[DFT-r2SCAN] Ti2TaNbCu8 (C2/m), -2% isotropic strain within the (010) plane: lowest optical phonon at the zone centre (negative if imaginary) = 84.72 cm⁻¹
[r2SCAN+rVV10] Mg2HgZn5S8 (P3m1): energy of formation = -1.08 eV/atom
[r2SCAN+rVV10] ilmenite-type zinc metatitanate (R-3): volume = 10.2 Å³/atom
[DFT-r2SCAN] rutile tin(IV) oxide (P42/mnm), uniaxial strain ∥ [001]: -3%: lowest optical phonon at the zone centre (negative if imaginary) = 110.9 cm⁻¹
[r2SCAN+D3(BJ)-ATM] CaGe4O9 (C2): mean electronic relative permittivity = 3.275, long-wavelength refractive index (mean over directions) = 1.810
[WC] Ni2B (dinickel boride) (I4/mcm), uniaxial strain ∥ [001]: +1.2%: density of states within about 0.2 eV of the Fermi level = 0.595 states/eV per atom
[vdW-DF-cx] Mg3Au2Cu (Cmmm): volume = 17.1 Å³/atom
[DFT-PBEsol] KRhTe2 (R-3m): elastic constant C33 = 49.73 GPa, elastic constant C44 = 20.23 GPa, Poisson's ratio (Hill average) = 0.276, longitudinal speed of sound in a polycrystal = 3.551 km/s, transverse speed of sound in a polycrystal = 1.974 km/s, elastic Debye temperature = 217.2 K
[DFT-HSE06] SrPdZnGa (Cm): volume = 23.3 Å³/atom
[SOGGA] Ca2Mn4PbGe3 (Amm2), same cell size and shape as Ba2Mn4PbGe3: net moment = 0.92 μB/atom
[DFT-PBEsol] Ga2Te5 (digallium pentatelluride) (I4/m), -1.2% isotropic strain within the (001) plane: energy relative to the unstrained cell = 1.840 meV/atom, mean in-plane stress, positive in tension = -0.699 GPa
[SevenNet-l3i5 (machine-learned potential)] Ba2ScSnO6 (Fm-3m): shear modulus (Hill average) = 66.58 GPa, Young's modulus (Hill average) = 170.7 GPa, elastic constant C11 = 228.3 GPa, elastic constant C12 = 81.69 GPa, elastic constant C44 = 62.44 GPa, Poisson's ratio (Hill average) = 0.282
[DFT-HSE06] Ti2SiC (P4/mmm), uniaxial strain ∥ [100]: +0.5%: lowest optical phonon at the zone centre (negative if imaginary) = -83.52 cm⁻¹
[DFT-PBEsol] In7AlP8 (R3m): hole mass (harmonic mean over directions) = 0.159 m_e, shear modulus (Hill average) = 33.48 GPa, Young's modulus (Hill average) = 86.43 GPa, elastic constant C11 = 120.3 GPa, elastic constant C12 = 46.55 GPa
[DFT-PBEsol] tetragonal SrCuO2: energy of formation = -1.81 eV/atom
[PET-OMAD-S (machine-learned potential)] WC-type ruthenium monoboride, +2% isotropic strain within the (10-10) plane: lowest optical phonon at the zone centre (negative if imaginary) = 538.8 cm⁻¹